Computed values

Al3GaTeSeS2 (P1)
functional: DFT-PBEsol
average distance d$_{avg}$ from Ga to the 4 nearest atoms: 2.489 Å

InAlGa2P4 (Cm)
functional: DFT-PBE
average distance d$_{avg}$ from Ga to the 4 nearest atoms: 2.404 Å
average distance d$_{avg}$ from Al to the 4 nearest atoms: 2.403 Å